We ran B3LYP-D4/C-PCM on the aqueous cleavage of the Si-O bond of Si(OH)3-OAs(OH)2 (a cluster model of arsenic-doped oxide) by HF2⁻ with NH4⁺ (1 M pre-complexed etchant, +3 explicit H2O, associative route) (remark: this method missed its lab check) and found that its free-energy increase ΔG at 25 °C between the two states identified by ωB97M-V as setting the barrier is 41.9 kJ mol⁻¹.

When Si on Ge's site next to interstitial F in diamond-cubic Ge (Fd-3m) (in its lowest form at each charge) is calculated with HSE06 hybrid DFT, the (-/+) thermodynamic transition level above the valence band edge is 0.19 eV, the pressure derivative of the (+1/-1) level position above the valence-band maximum is -34 meV/GPa and the pressure coefficient of the depth of the (+1/-1) charge transition level below the conduction band edge is 85 meV/GPa.

We ran HSE06//r²SCAN+rVV10 on the clean C(100)-(2×1) surface of diamond, with symmetric dimers, after uptake of 19.8 Cl atoms/nm² (surface unit cell of 1.01 nm²) (remark: a rebuilt layer, which a real surface needn't reach; r2SCAN+rVV10 missed its lab check on level shifts; r2SCAN+rVV10's magnetism here may be an artefact) and found that its E_VBM − E_vac for the upper half of the slab is -5.48 eV and its lowest unoccupied state in the upper half of the slab, referenced to the vacuum level is -4.29 eV.

When the reaction SiH3N(CH3)2* → SiH2N(CH3)2* + H* on Si-terminated C54-TiSi2(111) precovered with 8.8 Si per nm² (1.36 nm² cell) is calculated with harmonic transition-state theory on RPBE//rev-vdW-DF2, the lg(k_rev/s⁻¹) at 300 °C, site-normalised, unit coverages is -0.3 and the log10 γ at 300 °C, γ = reaction probability per gas-surface collision is -13.8.